Computed values

harmonic transition-state theory on optB88-vdW//rev-vdW-DF2 predicts that the reaction Co(CO)2* → Co(CO)* + CO* on Co/Si-terminated CoSi(100) precovered with 8.5 SiCl per nm² (1.17 nm² cell) (remark: the same calculation in rev-vdW-DF2 missed its lab check on clean surfaces' barriers; the layer rearranges into a higher form than its reference, and a lower one may exist; the search may have missed a lower arrangement of the layer; only an estimate, as no saddle converged) has a log10 of the forward rate constant in s⁻¹ (200 °C) of 11.8, a log10 of the forward rate constant in s⁻¹ (300 °C) of 12.0, a log10 of the forward rate constant in s⁻¹ (400 °C) of 12.2 and a log10 of the backward rate constant in s⁻¹ (300 °C, per site at unit coverages) of 3.0. DFT (PBEsol) predicts that Ti-substituted wurtzite GaN (cation-site fraction 18.8%) with compensating cation vacancies (cation-site fraction 6.25%) (relaxed lattice parameters and positions (zero stress), one Ga36Ti9N48 SQS, no configurational averaging) (remark: not checked against measurements) has an electromechanical coupling kt² of 3.2 %. PBEsol on r²SCAN geometries gives an extra Zn atom in amorphous Al2O3 (charge 0, mean over cells' lowest sites) (remark: not checked against measurements; a learned potential made the glass) a solution energy (against bulk Zn) of 1.73 eV and a solution energy (against a free Zn atom) of 0.14 eV. LAK on r²SCAN geometries predicts that a Ga atom (bonded to 5 O; 2.51 Å from the defect) at interstitial H (charge -1; as a hydroxyl; nearest metals Ga at 2.5 Å, Ga at 2.6 Å, Zn at 2.6 Å, In at 2.8 Å and Ga at 2.8 Å) in amorphous oxide with a metal composition of In:Ga:Zn = 1:2:1 (remark: such values missed their lab check; a learned potential made the glass; it may ionize in a larger cell; metals trap two of the electrons, and in HSE06 such forms are almost never as stable as charge +1) has a quadrupole coupling C_Q of ⁷¹Ga of 19.2 MHz. scalar-relativistic PBE0 predicts that an isolated system of one neutral calcium atom and one neutral thallium atom (b = 0 trajectory on the lowest electronic state found, as a function of relative translational energy) (remark: not checked against measurements; lacks spin-orbit coupling, which matters here) has a distance of closest approach (at 1 eV) of 2.371 Å, a distance of closest approach (at 3 eV) of 2.123 Å, a distance of closest approach (at 10 eV) of 1.796 Å, a distance of closest approach (at 30 eV) of 1.481 Å and a distance of closest approach (at 100 eV) of 1.151 Å. r²SCAN+rVV10 gives the 180° domain wall on (10-10) in wurtzite ZnO (the zigzag inversion boundary IDB*, at -1% biaxial strain across the polar axis) a mean bond length of Zn (inside a domain) of 1.960 Å, a mean bond length of Zn (at the wall) of 1.958 Å and a mean bond length of Zn (at the moving wall's transition state) of 1.951 Å. transition-state theory on r²SCAN+rVV10 predicts that the reaction [C5H7O2]* + HfCl4 → Cl* + [C5H7O2]HfCl3* at a full inhibitor layer of acetylacetone (enol) (bound by Hacac → C5H7O2* + ½ H2; 3.4 per nm²) on pristine (100) surface of TiN (A = 1.78 nm², P = 10 Pa) (remark: not checked against measurements; an unconfirmed saddle; with estimated vibrations) has a log10 of the prefactor of the reaction from the adsorbed state in s⁻¹ (250 °C) of 11.6 and a log10 of the rate constant of the reaction from the adsorbed state in s⁻¹ (250 °C) of 3.9. ωB97M-V without VV10//ωB97X-D3(BJ) gives gaseous SnEtCl (name: chloro(ethyl)tin) a dipole moment of 2.88 D. HSE06 hybrid DFT predicts that Cl_{i} in m-zirconia (remark: a lower state may be missing; the host's gap may be too narrow; this method missed its lab check) has a transition level above valence band (+3/+1) of 1.36 eV, a transition level below conduction band (+3/+1) of 3.91 eV, a transition level above valence band (+1/-1) of 1.96 eV and a transition level below conduction band (+1/-1) of 3.31 eV. rev-vdW-DF2//r²SCAN+rVV10 predicts that the reaction [C4H9O3P]H* + MoCl5 → [C4H9O3P]MoCl4* + HCl at a full inhibitor layer of butylphosphonic acid (bound by BuPO3H2 + OH* → PC4H10O3* + H2O; 5.4 per nm²) on OH-terminated amorphous Al2O3 (7.2 OH nm⁻²) (lateral cell area: 1.11 nm²) (remark: not checked against measurements; from a constrained structure, not a true saddle; one patch of a glass that a learned potential made; the reference layer relaxed to a lower form; the slab has a lower form; the true top may be higher) has a transition-state energy (relative to the separated reactants) of 1.22 eV and an activation barrier (from the adsorbed state) of 1.68 eV. DD-RSH-CAM predicts that Y on Ta's site in B-Ta2O5 (space group C2/c) (remark: a further charge may be stable) has a highest stable charge of 0.00 e and a lowest stable charge of -2 e. r²SCAN-D4//ωB97X-D3(BJ) predicts that the gas-phase ion-pair formation e⁻ + Si(NH2)(OMe) → Si(OMe)⁺ + NH2⁻ + e⁻ (remark: not checked against measurements) has a thermochemical threshold energy at 0 K of 10.10 eV. PBE0-D3(BJ)//ωB97X-D3(BJ) gives the unimolecular gas-phase decomposition of FeF(CO) to FeF + CO (remark: not checked against measurements; a ground state's spin is unsure) a bond dissociation energy at 0 K of 1.37 eV. transition-state theory on r²SCAN-D4//PBE0-D3(BJ) with Lindemann falloff predicts that the gas-phase reaction Sc(Me-amd)3 → Sc(CH3NC(CH2)NCH3)(Me-amd) + HMe-amd (HMe-amd: N,N'-dimethylacetamidine, Me-amd: N,N'-dimethylacetamidinate) (remark: the same calculation in ωB97M-V missed its lab check on main-group rates; the saddle lies below the separated products) has a log10 of an upper bound on the rate constant in s⁻¹ (300 °C, in 100 Pa of N2) of -6.2. LAK on r²SCAN geometries predicts that a Ga atom (bonded to 4 O; to 5 O without the defect; 2.49 Å from the defect) at an O vacancy holding two H (charge 0; as two H on metals; the missing O was bonded to 2 Ga and 1 Zn; nearest metals Ga at 1.9 Å, Zn at 2.1 Å, Ga at 2.5 Å, Ga at 3.1 Å and Zn at 3.4 Å) in amorphous InGaZnO4 (remark: such values missed their lab check; a learned potential made the glass) has a quadrupole coupling C_Q of ⁷¹Ga of 9.8 MHz. r²SCAN on r²SCAN+rVV10 geometries gives a surface Si atom (bonded to 4 O, and to O of the adsorbate; 1.0 Å below the adsorbate-free surface's top heavy atom) beside intact adsorbed H2O on dried amorphous SiO2 surface with strained, exposed Si and a free OH density of 1.4 nm⁻² (coverage = 0.69/nm2) (remark: one small patch, and a learned potential made the glass; the surface is metastable, as it has a lower form; at best metastable, as a reacted form is lower) a Bader charge of Si (ground state) of 3.23 e and a Bader charge of Si (with the core hole, counting its charge) of 3.38 e.